Calculated properties

Compound	Symmetry	System	Theory	Result
PdPtTe2Se2	Pc	point defect P_{Te} (next to 1 Pd, 2 Pt and 1 Se), on 1 of 8 sublattice sites	PET-OMAD-S (machine-learned potential)	substitution energy -0.1 eV
ZnHgMg2Se4	I-42m	-	WC	bulk modulus 54 GPa